{"formula": "P42/nmc-phase HfO2 whose cation sites are 6.25% Al and whose anion sites are 3.12% H", "case": "σ = 0, single SQS configuration, Hf30Al2O62H2", "xc": "DFT-r2SCAN", "remark": "the same calculation in r2SCAN+rVV10 missed its lab check; the tetragonal cell is distorted, and is tetragonal only on average; the cell is held, and may deform if free; functionals disagree widely", "mean static dielectric constant at fixed strain": 36.7, "smallest eigenvalue of the static εr tensor at zero strain change": 17.6, "intermediate principal clamped static permittivity ε^S": 33.1, "ε_max^S (static, largest principal value)": 59.4}
{"formula": "non-polar Pbcn phase of Hf0.5Zr0.5O2 with 6.25% of the cations replaced by Al and 6.25% by Ta", "case": "on a (001) polar-phase template at -2% epitaxial strain, in its own energetically favored orientation, one Hf14Zr14Al2Ta2O64 quasirandom configuration", "xc": "r2SCAN+rVV10", "remark": "not checked against measurements", "min(apc, bpc, cpc) [angstrom]": 4.898, "intermediate edge length of the pseudocubic cell [angstrom]": 5.147, "largest pseudocubic lattice parameter [angstrom]": 5.644}
{"formula": "reaction Ru(EtCp)2* → Ru(cyclo[C(CH2CH3)CCHCHCH])(EtCp)* + H* on Ru(10-15) precovered with 11.8 H per nm²", "case": "supercell area of 1.69 nm²", "xc": "RPBE//rev-vdW-DF2", "apparent activation energy relative to the gas-phase reactant [eV]": 2.70, "ETS(covered) − ETS(clean), both relative to the gas phase [eV]": 2.39}
{"formula": "clean Ir(111) single-crystal surface", "case": "ordered monolayer of the carboxylic acid C9H18O2 (R-COOH → RCOO* + ½ H2, R = octyl)", "xc": "r2SCAN+rVV10 on rev-vdW-DF2 geometries", "remark": "this kind of calculation missed its lab check", "most favourable monolayer density in terms of energy per molecule (of 3.93, 4.49 and 5.24) [molecules/nm²]": 3.93}
{"formula": "tantalum carbide TaC", "sg": "Fm-3m, cubic", "case": "In diffusing interstitially", "xc": "DFT-r2SCAN", "remark": "not checked against measurements", "barrier to long-range 3D migration [eV]": 3.22, "solution energy at the highest saddle point, relative to bulk In [eV]": 16.13, "relative energy of the true interstitial configuration, referenced to the most stable configuration with the atom on a host site [eV]": 1.66, "migration barrier for purely interstitial diffusion, without occupying a host lattice site [eV]": 1.56}
{"formula": "outward diffusive transport of B at the mixed Al–Rh termination of RhAl(110)", "case": "1.3 B atoms/nm², from the lowest-energy site at a depth of 2.15–4.3 Å to the lowest-energy site within 2.15 Å below the surface", "xc": "r2SCAN+rVV10 on rescaled rev-vdW-DF2 geometries", "remark": "not checked against measurements", "overall activation energy (no ZPE) [eV]": 0.58}
{"formula": "amorphous InGaZnO4 surface model (OH coverage = 6.9 nm⁻²)", "case": "band of the O-H stretch of hydrogen-bonded OH bonded to Ga and In (the lower in wavenumber of 2 such; one mode per cell) at the reacting site before the step O-H* + O-WF5* → (O)2WF4* + HF (earlier: WF6 binds at O-H and loses F as HF), 1.2 nm² surface cell", "xc": "r2SCAN+rVV10", "remark": "such values missed their lab check in r2SCAN+rVV10; one small patch, and a learned potential made the glass", "harmonic vibrational frequency [cm-1]": 3262, "harmonic frequency with H replaced by D [cm-1]": 2381}
{"formula": "GaSb (F-43m) with O on 3.12% of the Sb sites (5.5×10²⁰ cm⁻³)", "case": "periodic array of neutral dopants, at the undoped r2SCAN+rVV10 lattice, site symmetry 3m, no spin-orbit coupling", "xc": "LAK on r2SCAN geometries", "remark": "not checked against measurements; another form is close in energy, and other methods may prefer it; its carriers are neither clearly free nor bound", "shift of the valence band maximum on doping, referenced to the host atomic cores [eV]": -0.106, "valence-band-edge spectral weight after doping [%]": 86, "VBM weight on O [%]": 0.9}
{"formula": "a-GaZnO (Ga:Zn = 5:1)", "case": "O atom (bonded to 3 Ga; 3.44 Å from the defect) at interstitial H (charge -1; as a hydroxyl; nearest metals Zn at 2.5 Å, Ga at 2.5 Å, Ga at 2.6 Å, Ga at 2.6 Å and Ga at 2.8 Å)", "xc": "DFT-r2SCAN", "remark": "such values missed their lab check; a learned potential made the glass; metals trap two of the electrons", "¹⁷O QCC (C_Q) [MHz]": 4.49, "quadrupolar asymmetry": 0.69}
{"formula": "am-In2O3", "case": "In atom (with a share of the trapped electrons; neighbours O at 2.07, 2.10, 2.17 and 2.27 Å; nearest metal In at 2.78 Å; 2.5 Å from the defect) at interstitial H (charge -1; as a hydroxyl; nearest metals In at 2.5 Å, In at 2.6 Å, In at 2.7 Å, In at 2.9 Å and In at 3.0 Å)", "xc": "DFT-r2SCAN", "remark": "such values missed their lab check, which had only other elements; a learned potential made the glass; it may ionize in a larger cell; metals trap two of the electrons, and in HSE06 such forms are almost never as stable as charge +1", "¹¹⁵In quadrupole coupling C_Q (eQV_zz/h) [MHz]": 149, "quadrupolar asymmetry": 0.68}
{"formula": "HfN", "sg": "Fm-3m", "case": "Rh migration by the vacancy mechanism, on Hf's site, paired with a vacancy of Hf, rich limits set by the pure elements or spontaneous vacancies, ignoring other compounds", "xc": "PBEsol on r2SCAN geometries", "remark": "the same calculation in r2SCAN missed its lab check; diffusion in real samples may be far faster", "Q with thermal equilibrium vacancies (Hf-rich limit) [eV]": 4.77, "Q with thermal equilibrium vacancies (N-rich limit) [eV]": 2.87}
{"formula": "reaction AlH3(N(CH3)3)* → AlH3* + N(CH3)3* on Rh(111) carrying 11.9 preadsorbed Al per nm²", "case": "supercell area of 1.01 nm²", "xc": "rev-vdW-DF2", "remark": "the barrier may be too high, as the path starts above the reactants' lowest state; the saddle has no imaginary mode on a rigid slab; the surface itself rearranges; the layer rearranges into a higher form than its reference, and a lower one may exist; the search may have missed a lower arrangement of the layer; the saddle is mainly another motion than the bond's breaking; further bonds break past the saddle", "TS Al···N distance (bond cleavage) [angstrom]": 2.30, "net Bader charge of the adsorbate at the transition state [e]": -0.65, "ZPE difference between transition state and initial state [eV]": 0.02}
{"formula": "bixbyite Y2O3", "case": "N–F defect pair (N_O–F_O), charge +1, spin 1/2, about C1 symmetry, nucleus: O with 4 Y at 2.21 to 2.34 Å, 4.64 Å from the atom with the most spin", "xc": "DD-PBE0 on HSE06 geometries", "¹⁷O hyperfine coupling (Axx + Ayy + Azz)/3 [MHz]": -5.69, "electron–nuclear dipolar coupling constant T for ¹⁷O (A∥ = A_iso + 2T) [MHz]": -2.34, "¹⁷O CQ [MHz]": -0.72, "atomic spin population (Voronoi partitioning) [electrons]": 0.013}
{"formula": "tetragonal (P42/nmc) HfO2 with Er on 6.25% of the cation sites and compensating vacancies on 1.56% of the O sites", "case": "clamped to the polar phase's (001) plane at -2% biaxial strain, in its own lowest orientation, one quasi-random Hf30Er2O63 cell", "xc": "DFT-PBEsol", "remark": "the same calculation in r2SCAN+rVV10 missed its lab check", "relative energy with respect to the ferroelectric Pca2_1 film [meV per formula unit]": 30.7}
{"formula": "SiO2(101) (α-cristobalite, 4.9 single silanols/nm²)", "case": "band of the Mo-N stretch of NH2 bonded to Mo (mixed with the motion of the slab's own bonds; one mode per cell) at the reacting site after the step O-MoOCl3* + NH3 → O-MoOCl2(NH2)* + HCl (earlier: MoOCl4 binds at O-H and loses Cl as HCl), 1.6 nm² surface cell", "xc": "rev-vdW-DF2", "remark": "such values missed their lab check in r2SCAN+rVV10; the product may have lower forms; less sure, as it couples to atoms that were held", "harmonic vibrational frequency [cm-1]": 699}
{"formula": "tungsten nitride WN", "sg": "Pm-3m, cubic", "case": "Pd diffusing interstitially", "xc": "RPBE on r2SCAN geometries", "remark": "not checked against measurements", "barrier to long-range 3D migration [eV]": 3.79, "solution energy at the highest saddle point, relative to bulk Pd [eV]": 7.64, "relative energy of the true interstitial configuration, referenced to the most stable configuration with the atom on a host site [eV]": 0.56, "migration barrier for purely interstitial diffusion, without occupying a host lattice site [eV]": 3.24}
{"formula": "the reaction Ru(EtCp)* → Ru* + (EtCp)* on Al/Ru-terminated RuAl(110)", "xc": "harmonic transition-state theory on r2SCAN+rVV10//rev-vdW-DF2", "remark": "the same calculation in rev-vdW-DF2 missed its lab check on barriers; DFT didn't follow the whole path; the slab's lower magnetic state isn't used", "base-10 logarithm of the forward reaction rate constant in s⁻¹ at 200 °C": -9.7, "base-10 logarithm of the forward reaction rate constant in s⁻¹ at 300 °C": -5.7, "base-10 logarithm of the forward reaction rate constant in s⁻¹ at 400 °C": -2.8, "base-10 logarithm of the per-site reverse rate constant in s⁻¹ at 300 °C and unit coverages": 3.2}
{"formula": "cobalt silicide Co2Si", "sg": "Pnma, orthorhombic", "case": "randomly distributed Co_Si substitutional defects, starting from ferromagnetic order, with defects on 19% of silicon positions, or 6.2 out of 100 sites in the crystal", "xc": "DFT-PBEsol", "remark": "any ferromagnetism of this host is weak, and may not be real", "mean absolute value of the on-site magnetic moments mi [μ_B]": 0.54, "maximum absolute atomic magnetic moment [μ_B]": 1.74}
{"formula": "a-Al2O3 between two TaN(001) contacts", "case": "O atom (bonded to 3 Al at 1.74 to 1.79 Å; 4.7 Å into the amorphous Al2O3 from the electrode's outer plane) in a stack", "xc": "r2SCAN ΔSCF", "remark": "atoms' shifts narrowly missed their lab check; one small model of the interface; the stack has a lower, rebuilt form; the shift's zero is unsure by a few tenths of an eV", "ΔEB(O 1s) relative to the a-Al2O3 average taken 3–5.5 Å from the metal electrode [eV]": 0.37}
{"formula": "SnF4(001)", "case": "reaction Sn* + 4 F* + 3 Hacnac(g) → Sn vacancy + SnF(acnac)3(g) + 3 HF(g) (acnac = 4-iminopent-2-en-2-olate) at a top Sn atom (originally bonded to 6 F), 1.65 nm² cell", "xc": "ωB97M-V//r2SCAN+rVV10", "remark": "r2SCAN+rVV10 missed its lab check on which materials etch", "overall reaction energy, normalised to the number of atoms removed [eV]": 3.97}
{"formula": "β-Si3N4(0001) with 6.0 Si-H and 6.0 NH per nm²", "case": "surface N atom (bonded to 2 H and 2 Si; donating an H bond to Br; 0.1 Å below the adsorbate-free surface's top heavy atom) beside reacted HBr (split into Br (with no bond to the surface) and H (on N)), areal coverage of 0.67 per square nanometer", "xc": "r2SCAN+rVV10", "remark": "other products may be lower", "length of the shortest nitrogen–hydrogen bond [angstrom]": 1.03, "maximum bond distance r_max(N–H) [angstrom]": 1.08, "length of the shortest nitrogen–silicon bond [angstrom]": 1.83, "maximum bond distance r_max(N–Si) [angstrom]": 1.84, "H···Br distance as donor D in D–H···Br [angstrom]": 2.13}
{"formula": "aqueous cleavage of the Ti-N bond of Ti(OOH)(OH)2-NHTi(OH)3 (a cluster model of titanium nitride in peroxide) by F⁻", "case": "microsolvated by 3 extra waters, 1 mol/L etchant, metal binds the entering ligand first", "xc": "LC-ωPBE-D3(BJ)/SMD//B3LYP-D4", "remark": "this method missed its lab check; the metal has fewer neighbors than in many solids, so may react far more easily than its film; the metal may hold too few waters; ωB97M-V's barriers on metals are below measured ones; forms with a further bridge, which can be much lower, were left out", "maximum Gibbs energy rise from the reactants or any minimum to a later transition state at 25 °C [kJ mol⁻¹]": 32.0, "per-bond log10 TST rate (rate in s⁻¹) for 1 M etchant at T = 25 °C": 7.2}
{"formula": "a-GaZnO (Ga:Zn = 1:1)", "case": "Zn atom (bonded to 4 O; 3.88 Å from the defect) at an O vacancy with one H 3.9 Å away (charge -1; as H on metal; the missing O was bonded to 3 Ga; the metals nearest to the vacant site are Ga at 1.3 Å, Ga at 1.5 Å, Zn at 1.8 Å, Zn at 3.2 Å and Zn at 3.3 Å)", "xc": "LAK on r2SCAN geometries", "remark": "such values missed their lab check; a learned potential made the glass; metals trap two of the electrons", "⁶⁷Zn quadrupolar coupling constant C_Q [MHz]": 23.2}
{"formula": "perovskite (SrZrO3)_8 cell with 1 O missing and Sc occupying 2 of the Zr positions", "case": "most stable configuration found, fully relaxed, Pm symmetry, pseudocubic a ≤ b ≤ c, clamped single-domain values at 0 K", "xc": "DFT (LDA)", "remark": "not checked against measurements", "effective dielectric constant along the a axis over a ±1 MV/cm field range": 30.4, "electric-field-induced polarisation in the a direction at 1 MV/cm [μC/cm2]": 2.60, "stored energy density at 1 MV/cm along a [J/cm³]": 1.29}